First-principles data

Within DFT (PBEsol), Fe1 Mn2 Si1 [F-43m] (remark: not the ground state; doubtful) is found to have a bulk modulus of 256 GPa.